When InAu₂Sb (Pm, No. 6) (-1.5% uniaxial strain along [010]) is calculated with HSE06 (remark: doubtful: it relaxed to a cell whose proportions differ from the given one's by over 8%), the min. optical phonon freq. at Γ (imag. as negative) is 42.74 cm^-1. When Ag₂TlGaO₄ (P3̄m1, No. 164) is calculated with MACE-MPA-0 (machine-learned potential), the min. optical phonon freq. at Γ (imag. as negative) is 28.23 cm^-1. When MgCdZn2S4 (Cm) (+2.4% biaxial strain in the (001) plane) is calculated with r2SCAN, the min. optical phonon freq. at Γ (imag. as negative) is 60.94 cm^-1, the average high-frequency dielectric constant is 4.998 and the orientationally averaged refractive index in the long-wavelength limit is 2.236. We ran PBE0 on B2 KH (-2.4% biaxial strain in the (001) plane) and found that its min. optical phonon freq. at Γ (imag. as negative) is 441.1 cm^-1. When In₅AlP₆ (Pmm2, No. 25) is calculated with PET-OMAD-S (machine-learned potential), the min. optical phonon freq. at Γ (imag. as negative) is 48.59 cm^-1, the average κL at 300 K is 24.75 W m-1 K-1 and the average lattice thermal conductivity of the isotopically pure crystal at 300 K is 24.85 W m-1 K-1. When MgTaN₂ (R3̄m, No. 166) is calculated with r2SCAN, the min. optical phonon freq. at Γ (imag. as negative) is 210.9 cm^-1. When MgTiSe₃ (R3̄, No. 148) is calculated with PET-OMat-S (machine-learned potential), the min. optical phonon freq. at Γ (imag. as negative) is 67.19 cm^-1. We ran PBEsol on CdGeO₃ ilmenite (R3̄, No. 148) and found that its min. optical phonon freq. at Γ (imag. as negative) is 107.7 cm^-1, its average high-frequency dielectric constant is 4.746, its orientationally averaged refractive index in the long-wavelength limit is 2.179 and its optical birefringence (extraordinary minus ordinary) is 0.011. When ZnN₆ (P2₁/c, No. 14) (-1.5% uniaxial strain along [010]) is calculated with PET-OMAD-S+D3(BJ) (machine-learned potential), the min. optical phonon freq. at Γ (imag. as negative) is 33.89 cm^-1. We ran optPBE-vdW on K2PtAs2 (Cmcm) (on the lattice of K2PtP2) and found that its min. optical phonon freq. at Γ (imag. as negative) is 14.76 cm^-1. When SrMgZrPt₂ (I4̄m2, No. 119) is calculated with PET-OMat-S (machine-learned potential), the min. optical phonon freq. at Γ (imag. as negative) is 91.82 cm^-1. We ran r2SCAN on MgIn₂Se₄ (I4̄2m, No. 121) (-0.8% biaxial strain in the (110) plane) and found that its min. optical phonon freq. at Γ (imag. as negative) is 65.48 cm^-1. When MnSeF (P3m1) is calculated with LDA, the min. optical phonon freq. at Γ (imag. as negative) is 157.1 cm^-1. We ran HSE06 on Zr₂PdAl₃ (R3̄m, No. 166) and found that its min. optical phonon freq. at Γ (imag. as negative) is 118.4 cm^-1. When CaNiSi2 (R-3m) is calculated with PBEsol, the min. optical phonon freq. at Γ (imag. as negative) is 137.7 cm^-1, the ab-plane electron-phonon resistivity at 300 K is 11.29 μΩ·cm, the 300 K lattice-scattering resistivity along c is 22.11 μΩ·cm, the electron-phonon coupling constant λ is 0.284 and the electronic mean free path at T = 300 K is 11.61 nm. We ran r2SCAN on Fe₂CoPtNi₂ (P4mm, No. 99) (-0.8% biaxial strain in the (110) plane) and found that its min. optical phonon freq. at Γ (imag. as negative) is -177.8 cm^-1. We ran PET-OMAD-S (machine-learned potential) on RuB (P-6m2) (-2% biaxial strain in the (10-10) plane) and found that its min. optical phonon freq. at Γ (imag. as negative) is 544.0 cm^-1. We ran r2SCAN on Sr₂Cu₂CdO₂Se₂ (I4/mmm, No. 139) (on the lattice of Sr2Cu2ZnO2Se2) and found that its min. optical phonon freq. at Γ (imag. as negative) is -202.4 cm^-1. When SrGeSeO₆ (P312, No. 149) (on the lattice of SrGeTeO6) is calculated with r2SCAN, the min. optical phonon freq. at Γ (imag. as negative) is 113.2 cm^-1, the average high-frequency dielectric constant is 3.417, the orientationally averaged refractive index in the long-wavelength limit is 1.849 and the optical birefringence (extraordinary minus ordinary) is -0.215. We ran PET-OMAD-S (machine-learned potential) on LaCuGa₂ (R3̄m, No. 166) and found that its min. optical phonon freq. at Γ (imag. as negative) is 77.34 cm^-1. When BaPtCd₃ (I4mm, No. 107) is calculated with SevenNet-l3i5 (machine-learned potential), the min. optical phonon freq. at Γ (imag. as negative) is 46.27 cm^-1. When B19 VPt (Pmma, No. 51) (+1.5% uniaxial strain along [001]) is calculated with HSE06, the min. optical phonon freq. at Γ (imag. as negative) is -36.13 cm^-1. We ran MACE-MPA-0 (machine-learned potential) on WMoNiAl (F4̄3m, No. 216) and found that its min. optical phonon freq. at Γ (imag. as negative) is 57.36 cm^-1. We ran PET-OMAD-S (machine-learned potential) on YAgCuSi₂ (I4̄m2, No. 119) and found that its min. optical phonon freq. at Γ (imag. as negative) is 106.8 cm^-1.